Computed values

(11$\bar{2}$0) Ga$_3$Al$_2$PSb$_4$ surface (R3m), film 6.4 angstroms in thickness; GGA-PBEsol; surface energy σ: 0.60 J m-2
(100) CsVSSe$_2$ surface (P$\bar{1}$), film 10.9 angstroms in thickness; SOGGA (remark: doubtful: it includes the strain energy of another functional's geometry); surface energy σ: 0.27 J m-2
(010) Sc$_6$Sb$_3$AsSe$_2$ surface (C2/m), film 11.8 angstroms in thickness; vdW-DF-cx (remark: doubtful: it includes the strain energy of another functional's geometry); surface energy σ: 1.14 J m-2
Ba3Mg4La (P4/mmm), (110) surface, 5.9 Å film; HSE (remark: doubtful: it includes the strain energy of another functional's geometry); surface energy σ: 0.48 J m-2